Computed values

With DFT (r2SCAN), we obtain for MoSi2O7 (C2) a formation energy of -2.58 eV/atom. Calculations on Y5Gd3O12 (P1) with DFT (r2SCAN) yield a formation energy of -3.81 eV/atom. Calculations on PtSiSb2 (Pca21) (spin-paired calculation) with r2SCAN+rVV10 yield a formation energy of -0.36 eV/atom. With r2SCAN+rVV10, we obtain for Bi2O5S (Pnma) a formation energy of -1.38 eV/atom. With DFT (r2SCAN), we obtain for WVLiO6 (Cm) a formation energy of -2.40 eV/atom. With r2SCAN+rVV10, we obtain for Ga3Cd2P3Se2 (Imm2) a formation energy of -0.55 eV/atom. With r2SCAN+rVV10, we obtain for ordered Rb0.5Na0.5S (P-62m) a formation energy of -1.00 eV/atom. With DFT (r2SCAN), we obtain for Zn2NiCa2P3 (P63/mmc) a formation energy of -0.90 eV/atom. Calculations on Be4ZnMgN4 (P2/m) with r2SCANh yield a formation energy of -0.99 eV/atom. Calculations on La3B2 (R-3) with DFT (r2SCAN) yield a formation energy of -0.14 eV/atom. Calculations on Fe6AlTi4O20As (C2) with r2SCAN+U yield a formation energy of -2.30 eV/atom. With DFT (r2SCAN), we obtain for Ni11Sb (P4/nmm) a formation energy of 0.00 eV/atom.